Calculated properties

Compound; Space group; System; Method; Remark; Isotropic ²⁷Al hyperfine coupling a [MHz]; Axial ²⁷Al hyperfine coupling b (A∥ = a + 2b) [MHz]
wurtzite AlN; P63mc; Ge on Al's site next to S on N's site, charge +1, spin 1/2, about Cs symmetry, nucleus: Al with 4 N at 1.87 to 1.90 Å, 3.21 Å from the atom with the most spin, mean of 2 alike; PBEsol on HSE06 geometries; "this charge is never the stable one; the isotropic part lacks core polarization"; 16.9; 1.36
α-aluminium oxide; No. 167; Zr-H pair (Zr_Al–H_i), charge -2, spin 1, about C3 symmetry, nucleus: Al with 6 O at 1.83 to 2.02 Å, 3.44 Å from the atom with the most spin, mean of 3 alike; PBEsol on HSE06 geometries; "not a gapped ground state in this method; the isotropic part lacks core polarization"; 9.14; 0.47